Calculated properties

1. gaseous GeH2I2, name: diiodogermane: ωB97M-V//ωB97X-D3(BJ) (remark: not checked against measurements; probably a little low, as the bonds to iodine come out too short) EA (vertical) 0.32 eV, anion vertical electron detachment energy (VEDE) 2.84 eV
2. splitting of a free IrO2I2 molecule into neutral IrOI2 and O fragments: CCSD(T)//ωB97X-D3(BJ) (remark: not checked against measurements; some of this molecule's thresholds have a large triples correction) D_0 3.47 eV
3. amorphous Si3N4 surface with 4.3 NH2 nm⁻² and 4.3 NH nm⁻², reaction [C5H7O2]* + Hf(NEtMe)4 → NEtMe* + [C5H7O2]Hf(NEtMe)3 (Hf(NEtMe)4 = tetrakis(ethylmethylamido)hafnium) at a full inhibitor layer of acetylacetone (enol) (bound by Hacac + NH2* → C5H7O2* + NH3; 3.4 per nm²), surface cell area 1.16 nm², p = 10 Pa: transition-state theory on HSE06-D3(BJ)//r2SCAN+rVV10 (remark: not checked against measurements; from a constrained structure, not a true saddle; its edge-sharing tetrahedra may be unusually reactive; one patch of a glass that a learned potential made; other bonds change too; the slab has a lower form; with estimated vibrations) Arrhenius activation energy for reaction from the adsorbed state (250 °C) 6.30 eV, log10 of the rate constant from the adsorbed state in s⁻¹ at 250 °C -47.6, log10 of the probability of reaction per gas-surface collision at 250 °C -62.3
4. OsSi (space group #221): RPBE (remark: not checked against measurements) ρλ at constant λ 15.3 ×10⁻¹⁶ Ω m²